When a surface O atom (bonded to H and Si, and to Hf of the adsorbate; level with the adsorbate-free surface's top heavy atom) beside the adsorbed product of the step O-H* + Hf(OMe)4 → O-Hf(OMe)3* + MeOH on (101) face of alpha-cristobalite SiO₂ carrying 4.9 hydroxyls per square nanometre as single silanols (coverage = 0.61/nm2) is calculated with r2SCAN on r2SCAN+rVV10 geometries (remark: the product may have lower forms), the net Bader charge of the oxygen atom in the ground state is -1.45 e and the Bader charge on core-ionised O, counting the hole's positive charge is -0.87 e.
We ran r²SCAN on As replacing O in monoclinic hafnium oxide (charge -1, on the O site with 3 Hf at 2.04 to 2.14 Å, atom: O with 3 Hf at 2.08 to 2.18 Å and 1 O at 2.64 Å, 2.7 Å from the defect) and found that its net Bader charge on O in the ground state is -1.30 e and its change in O Bader charge relative to the perfect crystal is -0.01 e.
When a surface O atom (bonded to 3 Al, and to Zn of the adsorbate; 2.7 Å below the adsorbate-free surface's top heavy atom; one of 2 alike) beside reacted ZnEt2 (split into C2H5Zn (on O) and C2H5 (on Al)) on amorphous Al₂O₃ with 7.2 OH groups/nm² (coverage = 0.45/nm2) is calculated with r2SCAN on r2SCAN+rVV10 geometries (remark: one small patch, and a learned potential made the glass; the surface is metastable, as it has a lower form; other products may be lower), the net Bader charge of the oxygen atom in the ground state is -1.62 e, the Bader charge on core-ionised O, counting the hole's positive charge is -0.94 e and the spread of initial-state O 1s binding-energy shifts over like sites (maximum minus minimum) is 0.18 eV.
We ran r2SCAN on r2SCAN+rVV10 geometries on a surface O atom (bonded to 2 H and 2 Zn; donating an H bond to F, donating an H bond to O; 0.1 Å below the adsorbate-free surface's top heavy atom) beside intact adsorbed WF6 on amorphous InGaZnO4 with 6.9 OH per nm² (coverage 0.86 per nm²) (remark: one small patch, and a learned potential made the glass; the surface is metastable, as it has a lower form; a bond of the surface opens) and found that its net Bader charge of the oxygen atom in the ground state is -1.66 e and its Bader charge on core-ionised O, counting the hole's positive charge is -1.10 e.